Within DD-PBE0, As substituting for Si at the Σ9 (221)[1-10] symmetric tilt grain boundary in diamond-cubic Si (in charge state 0, with 1.33 nm² of boundary area per solute atom) (remark: not checked against measurements; a carrier is delocalized, so it depends on the cell's size; its electronic state is unsure) is found to have a segregation energy at the most stable site, relative to a substitutional site in bulk Si (negative = favorable segregation) of -0.18 eV.